{"formula": "ordered InP0.8As0.2", "sg": "R3m", "xc": "SevenNet-l3i5 (machine-learned potential)", "ΔH_f [eV atom⁻¹]": -0.2}
{"formula": "Fe5Co2", "sg": "Fmmm", "xc": "r²SCAN", "remark": "doubtful: it includes the strain energy of another functional's geometry", "ΔH_f [eV atom⁻¹]": -0.1}
{"formula": "NiPt4Y", "sg": "Cmmm", "xc": "r²SCAN", "remark": "doubtful: it includes the strain energy of another functional's geometry", "ΔH_f [eV atom⁻¹]": -0.7}
{"formula": "N3Sc2Y", "sg": "Cmcm", "xc": "r²SCAN", "ΔH_f [eV atom⁻¹]": -2.1}
{"formula": "ZrTiPt2Si2", "sg": "Pmn21", "xc": "PET-MAD-S 1.6+D3(BJ) (machine-learned potential)", "ΔH_f [eV atom⁻¹]": -1.2}
{"formula": "La3SiI5", "sg": "P-1", "xc": "LDA", "remark": "doubtful: it includes the strain energy of another functional's geometry", "ΔH_f [eV atom⁻¹]": -1.5}
{"formula": "La3O6Sc", "sg": "R3", "xc": "AM05", "ΔH_f [eV atom⁻¹]": -3.4}
{"formula": "rhombohedral alite (tricalcium silicate)", "xc": "LDA", "remark": "doubtful: it includes the strain energy of another functional's geometry", "ΔH_f [eV atom⁻¹]": -3.4, "measured": "formation enthalpy = -700.6 kcal/mol (hatrurite)"}